Formula & Space group & Functional & Colour CIELAB (L*) & Colour CIELAB (a*) & Colour CIELAB (b*) & Colour CIELAB (C*) \\
\hline
Sn2Ir2La & I4/mmm, no. 139 & r²SCAN & 74 & -4 & -1 & 4 \\
AlIr2LaB & Cmcm, no. 63 & r²SCAN & 74 & 1 & 1 & 1 \\
Ag2Ca3 & Immm, no. 71 & r²SCAN & 89 & 1 & 6 & 6 \\
ZrNi3Ga2 & P63/mmc & r²SCAN & 75 & 1 & 2 & 3 \\